crystal  symmetry  case  theory  remark  result
Cu replacing Si at the coincidence-lattice interface between Ru(0001) and Si-terminated CoSi$_{2}$(111)  -  one solute atom per 0.86 nm², with Ru strained 2% and 2% to fit a 7:13 surface-cell match at 5.2° rotation  PBEsol  not checked against measurements; an idealized interface, with no sites tried inside the Ru  segregation energy from a substitutional site in bulk CoSi2 (negative if bound) (most stable site) -0.43 eV
low quartz (O$_{2}$Si)  -  Sn–P defect pair (Sn$_{Si}$–P$_{Si}$), ground-state structure at each charge state q  DD-r2SCAN  not checked against measurements  transition level above valence band (+1/0) 6.70 eV; pressure coefficient of the transition level's height above the valence band (+1/0) 90 meV/GPa; pressure coefficient of the transition level's depth below the conduction band (+1/0) 39 meV/GPa
clean MgO(100) surface  -  ordered monolayer of the alcohol C18H38O (R-OH → RO* + H*, R = octadecyl, H* on a surface anion), grafting density 4.55 molecules/nm², 2 per simulation cell  rev-vdW-DF2  this kind of calculation missed its lab check; such tilts were far too large; protons moved, so the layer isn't quite the equation's product  mean tilt of the tails from the surface normal 39 degrees
O-doped BAs (F-43m, 5.7×10²⁰ cm⁻³, 1.56% of As sites substituted)  -  neutral dopants in a periodic supercell, undoped r2SCAN lattice parameters, C$_{2v}$ site symmetry, without SOC  r2SCAN  not checked against measurements; another form is close in energy, and other methods may prefer it  calculated mean energy of the minority-spin impurity band in the gap (above the valence band edge) 1.15 eV; calculated bottom of the minority-spin impurity band in the gap (above the valence band edge) 0.90 eV; calculated top of the minority-spin impurity band in the gap (above the valence band edge) 1.27 eV; filling of the minority-spin impurity band in the gap 0.0 %; share on O of the minority-spin impurity band in the gap 5 %; share on O's neighbors of the minority-spin impurity band in the gap 40 %
diamond cubic Si  -  Na–Pt defect pair (Na$_{i}$–Pt$_{Si}$), charge 0, spin 1/2, about C1 symmetry, nucleus: Si with 3 Si at 2.28 to 2.50 Å, 1 Pt at 2.37 Å and 1 Na at 2.56 Å, 2.37 Å from the atom with the most spin  DD-PBE0 on HSE06 geometries  the ground state is unsure  net spin on the atom (in its Voronoi cell) 0.052 electrons
Cd-doped 4H-SiC (P6₃mc, 3.0×10²¹ cm⁻³, 6.25% of C sites substituted)  -  charge-neutral periodic doping, hexagonal site bonded to 4 silicon atoms, cell fixed to the undoped r2SCAN lattice, dopant site symmetry 3m, no spin-orbit interaction  r2SCAN  not checked against measurements; the structure may be peculiar to so small a cell; another form is close in energy, and other methods may prefer it  calculated mean energy of the second-lowest impurity band in the gap (above the valence band edge) 2.19 eV; calculated bottom of the second-lowest impurity band in the gap (above the valence band edge) 1.82 eV; calculated top of the second-lowest impurity band in the gap (above the valence band edge) 2.43 eV; filling of the second-lowest impurity band in the gap 99 %; share on Cd of the second-lowest impurity band in the gap 29 %; share on Cd's neighbors of the second-lowest impurity band in the gap 28 %
Mo(211) slab, initially bare, with S surface coverage of 6.2 atoms per square nanometre  -  in-plane supercell area: 0.97 nm2  r2SCAN+rVV10  r2SCAN+rVV10's magnetism here may be an artefact  number of broken back bonds in the cell 0
reaction Co(tmeda)Cl2* → CoCl2* + tmeda* on Si-terminated CoSi2(111) precovered with 2.7 N(CH3)2 per nm²  -  1.49 nm² cell, tmeda: tetramethylethylenediamine  harmonic transition-state theory on optB88-vdW//rev-vdW-DF2  the same calculation in rev-vdW-DF2 missed its lab check on clean surfaces' barriers; DFT didn't follow the whole path; may be too fast, as any rise to the separated fragments isn't counted; further bonds break past the saddle  log10 of the reaction probability per collision from the gas (300 °C, if the layer doesn't block it) 0.0
HfO$_{2}$  #29  Sc-on-Hf substitution (Sc$_{Hf}$), charge 0, spin 1/2, about C1 symmetry, nucleus: O with 3 Hf at 2.03 to 2.21 Å, 2.59 Å from the atom with the most spin  HSE06  a lower, rearranged state exists; the electron may be partly the host's own  principal ¹⁷O hyperfine value (smallest in size) 0.42 MHz; principal ¹⁷O hyperfine value (middle in size) 0.65 MHz; principal ¹⁷O hyperfine value (largest in size) -40.1 MHz; core-polarization part of the isotropic ¹⁷O hyperfine coupling 11.4 MHz
SiH$_{2}$Cl$_{2}$* → SiHCl$_{2}$* + H* on I-precovered, Si-terminated TaSi$_{2}$(10$\bar{1}$2) (6.5 I/nm²)  -  periodic surface cell of 1.53 square nanometres  harmonic transition-state theory on rev-vdW-DF2  this method missed its lab check on clean surfaces' barriers; the surface itself rearranges; an adsorbed state may be short-lived; it may split as it lands; the barrier may be too high, as the path starts above the reactants' lowest state; the layer rearranges into a higher form than its reference, and a lower one may exist; the search may have missed a lower arrangement of the layer  log10 of the forward rate constant in s⁻¹ (200 °C) -15.9; log10 of the forward rate constant in s⁻¹ (300 °C) -11.0; log10 of the forward rate constant in s⁻¹ (400 °C) -7.7
H diffusion along the coincidence interface of Rh(111) with two sheets of graphene  -  coincidence lattice of 13:16 surface meshes, azimuthal rotation 13.9°, graphene strained by -1.6% and -1.6%  rev-vdW-DF2  the same calculation in r2SCAN missed its lab check; an idealized interface  activation energy including any defect formation (along [-101]) 0.17 eV; activation energy including any defect formation (along [1-21]) 0.17 eV; activation energy in the easiest direction minus the bulk's -0.22 eV; activation energy in the easiest direction minus the bulk's, plus the segregation energy -0.98 eV
4-atom Bi cluster on the Rh(111) surface  -  lowest-energy 3D or upright configuration  PBEsol  -  shortest Bi-Bi distance within the cluster 3.07 Å; shortest distance to a surface Rh atom 2.62 Å; net Bader charge on the cluster 1.13 e; net Hirshfeld spin moment on the cluster 0.0 μB; adhesion energy against the free cluster frozen in this shape (positive if bound) 6.73 eV
amorphous Ga$_{2}$O$_{3}$  -  Ga atom (bonded to 4 O; 3.96 Å from the defect) at an O vacancy (charge +2; the missing O was bonded to 3 Ga; nearest metals Ga at 1.9 Å, Ga at 2.2 Å, Ga at 2.9 Å, Ga at 3.0 Å and Ga at 3.2 Å)  HSE06 on r2SCAN geometries  such values missed their lab check; a learned potential made the glass; includes a lasting rearrangement of the glass  quadrupole coupling C_Q of ⁷¹Ga 17.8 MHz
initially bare rutile SnO2(110), after replacing 2.3 O per nm² by S  -  in-plane supercell area: 1.29 nm2  r2SCAN+rVV10  sensitive to the slab's thickness  mean Bader charge (added S bonded to 2 Sn) -0.86 e; mean S-Sn bond length (added S bonded to 2 Sn) 2.397 Å
F-43m phase of BP with Ge-for-P substitution at 3.12% of the P positions (doping level 1.3×10²¹ cm⁻³)  -  periodically doped with neutral impurities, r2SCAN cell parameters from before doping, excluding SOC  HSE06 on r2SCAN geometries  this method missed its lab check  optical effective mass of the holes 0.425 m_e; unscreened plasma energy 2.08 eV
hexagonal La$_{2}$O$_{3}$  -  N–N defect pair (N$_{O}$–N$_{O}$), charge +4, at a 4-fold site of O, Ci but nearly C2h symmetry, local vibrational mode: the only one, mainly a stretch of N-N  r2SCAN  its lab check passed, but had no case like this  harmonic wavenumber 2251 cm-1; harmonic wavenumber (¹⁵N in place of ¹⁴N at both of the defect's N) 2175 cm-1
tetragonal HfO$_{2}$ (P42/nmc) whose cation sites are 12.5% Y and 6.25% Ge and whose O sites are 3.12% vacant for charge compensation  -  no applied stress, one SQS realization with cell contents Hf$_{26}$Y$_{4}$Ge$_{2}$O$_{62}$  r2SCAN+rVV10  the tetragonal cell is distorted, and is tetragonal only on average  mean Born effective charge of Y 3.94 e; mean Born effective charge of Hf 5.18 e; mean Born effective charge of Ge 3.86 e; mean Born effective charge of O -2.55 e
reaction Cu(CH3CH(CH2)CH3)* → Cu(CH3C(CH2)CH3)* + H* on Al/Cu-terminated η2-CuAl(001) (axes b < c < a)  -  -  rev-vdW-DF2  the barrier may be too low, as DFT didn't follow the whole path  C-H distance in the transition state (breaking bond) 1.47 Å; magnitude of the transition state's imaginary frequency (rigid slab) 751 cm-1; net Bader charge on the adsorbate in the transition state -0.72 e; zero-point correction to the forward barrier -0.13 eV
B4 ZnO  -  Tc on Zn's site, net spin 3 μB at charge +2 and 4 μB at charge +1, in a metastable form at charge +2  HISS + one-dimensional multiphonon theory with HSE06 coupling  the carrier changes its orbital on the way; near or past the s-wave limit, so it only shows fast capture; such values missed their lab check badly, and real capture can be far faster  direct multiphonon capture cross-section at 300 K (electron capture at charge +2) 2.9e-13 cm²
amorphous Ga-Zn oxide (Ga:Zn = 2:1)  -  Ga atom (bonded to 4 O; 3.52 Å from the defect) at an O vacancy (charge 0; the missing O was bonded to 2 Ga and 1 Zn; nearest metals Ga at 1.4 Å, Ga at 1.7 Å, Zn at 2.3 Å, Ga at 3.1 Å and Ga at 3.1 Å)  HSE06 on r2SCAN geometries  such values missed their lab check; a learned potential made the glass  quadrupole coupling C_Q of ⁷¹Ga 26.1 MHz
non-crystalline In–Ga–Zn oxide with [In]:[Ga]:[Zn] = 1:2:1  -  18 In atoms, melt-quench model no. 8, without defects  LAK on r2SCAN geometries  such values missed their lab check, which had only other elements; a learned potential made the glass  mean size of the quadrupole coupling C_Q of ¹¹⁵In (over all) 215 MHz; mean size of the quadrupole coupling C_Q of ¹¹⁵In (over the 7 bonded to 5 O) 257 MHz; mean size of the quadrupole coupling C_Q of ¹¹⁵In (over the 11 bonded to 6 O) 189 MHz
indium zinc oxide (amorphous, 2 In per 1 Zn)  -  O atom (neighbours In at 2.12 Å (which has 6 O), In at 2.12 Å (3 O), In at 2.13 Å (5 O), In at 2.42 Å (6 O); 2.65 Å from the defect) at an O vacancy holding two H (charge 0; as two H on metals; the missing O was bonded to 4 In; nearest metals In at 1.7 Å, In at 2.4 Å, In at 2.4 Å, In at 2.8 Å and Zn at 3.7 Å)  LAK on r2SCAN geometries  such values missed their lab check; a learned potential made the glass; includes a lasting rearrangement of the glass  quadrupole coupling C_Q of ¹⁷O 2.72 MHz; field-gradient asymmetry η 0.58
near-interfacial P_Si defect with H incorporated in HfO$_{2}$-on-Si(001)  -  8.5 Å into the silicon from its upper (001) interface with HfO$_{2}$ (interface 1)  HSE06  one site in one model; the passivant doesn't stay bonded at the defect; not checked against measurements  passivation reaction energy (negative if exothermic) exchanging atoms with H2 molecules (Fermi level at mid-gap of Si) 1.19 eV
amorphous SiOₓ with x = 1.75 (modelled as Si40O70)  -  reaction Si-O + HCl → Si-Cl + H-O of one molecule with one Si-O bond, at one 1.65 Å bond picked for a low transition state, with the attacked Si bonded to 3 O and 1 Si, and the leaving O to 2 Si at an angle of 146° to the bond  r2SCAN on r2SCAN+rVV10 geometries  not checked against measurements; the glass is a bond-switching model  energy of the molecule beside the bond before it reacts (relative to the free gas and the empty glass) -0.22 eV
near-interface Ge vacancy, HfO$_{2}$/SiO$_{2}$ on (001) Si$_{0.75}$Ge$_{0.25}$ strained to the Si lattice  -  1.7 Å into the Si$_{0.75}$Ge$_{0.25}$ from interface 4, lower (001) Si$_{0.75}$Ge$_{0.25}$ surface against SiO$_{2}$, 4 Si nearest neighbours  HISS  one site in one model; one charge is only metastable; the defect moves or rebonds away from this site; includes a wider rearrangement of the stack; its rebonding leaves an atom further out short of a bond; not converged with the cell's size; the same calculation in HSE06 missed its lab check  transition level above valence band of Si0.75Ge0.25 (+2/0) -0.60 eV
non-crystalline In–Ga–Zn oxide with [In]:[Ga]:[Zn] = 3:2:1  -  O atom (bonded to 1 Ga and 3 Zn; 3.85 Å from the defect) at interstitial H (charge +1; as a hydroxyl; nearest metals Ga at 2.2 Å, Ga at 2.4 Å, Zn at 2.5 Å, In at 3.0 Å and In at 3.0 Å)  r2SCAN  not checked against measurements; a learned potential made the glass; without the cell's charged background, about 0.2 eV higher per unit of positive charge; with the core hole its sign may differ  initial-state O 1s binding-energy shift (relative to its element's mean in the defect-free film) 0.06 eV; initial-state O 1s binding-energy shift (relative to the same atom without the defect) 0.07 eV
interstitial Ir in amorphous Ta$_{3}$N$_{5}$  -  q = +3, midgap Fermi level, mean over the most stable site in each supercell  HSE06 on r2SCAN geometries  not checked against measurements; a learned potential made the glass  solution energy (against a free Ir atom) -7.07 eV
Al$_{8}$As$_{7}$Sb  #216  interstitial N atom (N$_{i}$), alloy with ordered site occupancies  DD-RSH-CAM  a lower state may be missing; this method missed its lab check  highest stable charge 1 e; lowest stable charge -3 e
clean C54-TiSi$_{2}$(001)  -  F atom (bonded to Si, and to Ti of the surface) of intact adsorbed SiF2, adsorption density 0.64 nm⁻²  PBEsol ΔSCF on r2SCAN+rVV10 geometries  not checked against measurements; the thin slab distorts; the surface is metastable, as it has a lower form; a bond of the surface opens  core-level F 1s binding-energy shift (relative to F bonded to Si in gaseous SiF2, after adding the adsorbate-free surface's work function) -3.39 eV
bare Si$_{0.5}$Ge$_{0.5}$(100) slab with surface dimers buckled in a p(2 × 2) pattern  -  O atom (bonded to 2 Si of the surface) of reacted O2 (split into O (on Si) and O (on Ge and Si)), adsorption density 0.82 nm⁻²  PBEsol ΔSCF on r2SCAN+rVV10 geometries  one random arrangement of the alloy; other products may be lower  core-level O 1s binding energy (from the vacuum level of the adsorbate-free surface, calibrated to one measured line) 535.82 eV
the aqueous cleavage of the Si-Si bond of Si(OH)2-Si on an edge of a ten-atom cage cut from silicon and capped with H, as on a (100) face (a cluster model of silicon) by OH⁻ with N(CH3)4⁺  -  3 further explicit waters, etchant at 1 mol/L, its parts already together, associative path  r2SCAN-D4/SMD//B3LYP-D4  this method missed its lab check; the change with temperature is unreliable  log10 of the Eyring rate per bond in s⁻¹ (80 °C, 1 mol/L of preassociated etchant) 3.9
monoclinic O$_{2}$Zr  #14  Fe hopping between interstitial positions, path: the lowest for long-range travel within one plane, charge 0  r2SCAN  the supercell may bias an open shell's anisotropy; not checked against measurements  migration barrier at a hydrostatic volume change of -1.5% 2.309 eV; migration barrier at a hydrostatic volume change of +1.5% 2.089 eV; migration barrier at -2% biaxial strain in the (001) plane 2.468 eV; migration barrier at +2% biaxial strain in the (001) plane 2.041 eV; migration barrier at -1% strain under uniaxial stress along [100] 2.221 eV; migration barrier at +1% strain under uniaxial stress along [100] 2.181 eV